Computed values

Crystal, Space group, Case, expt., Functional, Result
Co4Ni, "Immm, #71", (100)-plane biaxial strain: -1.6%, -, r2SCAN, length of lattice vector a 2.492 Å; cell length b 3.454 Å; c 12.18 Å; crystal density 9.326 g/cm^3; mean nearest-neighbour distance 2.426 Å; shortest Co nearest-neighbour distance 2.424 Å
ordered Hf0.5Zr0.5O2, "P4/nmm, #129", -, -, r2SCAN, length of lattice vector a 3.579 Å; c 10.13 Å; crystal density 8.542 g/cm^3; mean nearest-neighbour distance 2.189 Å
NS2, "P4_2nm, #102", under an applied pressure of 2 GPa, "NS2 (P42nm) at ambient pressure: a = 11.25, c = 3.836 Å (single crystal, 278 K, X-ray diffraction); NS2 (phase not stated) at ambient pressure: density = 2.21 g/cm³", r2SCAN+D3(BJ), length of lattice vector a 10.82 Å; c 3.591 Å; crystal density 2.470 g/cm^3; mean nearest-neighbour distance 1.671 Å; shortest N nearest-neighbour distance 1.559 Å; first-shell N bond distance (max.) 1.644 Å
H8N2S2Sn4, "C2/c, #15", (001)-plane biaxial strain: -1%, -, r2SCAN+rVV10, length of lattice vector a 14.13 Å; cell length b 5.492 Å; c 13.39 Å; crystal density 3.717 g/cm^3; mean nearest-neighbour distance 1.769 Å; shortest H nearest-neighbour distance 1.706 Å